Q: What does r²SCAN+rVV10 give for cubic PbTiO3(100) deposited on trigonal ZrSe2(0001)?
A: The work per unit area to separate the interface into two free surfaces is 0.37 J m-2, the shortest distance across the interface is 3.02 Å and the interfacial dipole energy is 0.09 eV.